Computed values

When RbH2PO4 (I-42d) is measured, the formation enthalpy is -1562.9 kJ/mol (298 K). Within r2SCAN, ferroelectric RbH₂PO₄ (Fdd2, orthorhombic) is found to have a formation energy from the elements of -1.96 eV atom⁻¹.
monoclinic Nb₆C₅ (C2/m, monoclinic) was studied in r2SCAN, where its formation energy from the elements equals -0.70 eV atom⁻¹.
ScAsTe (Pnma, orthorhombic) was studied in r2SCAN+D4, where its formation energy from the elements equals -1.13 eV atom⁻¹.
In the lab, SrMoO4 (I41/a) shows a formation enthalpy of -1561.1 kJ/mol, or -2.6966 eV/atom (298 K). scheelite-type SrMoO₄ (I4₁/a, tetragonal) was studied in r2SCAN, where its formation energy from the elements equals -2.77 eV atom⁻¹.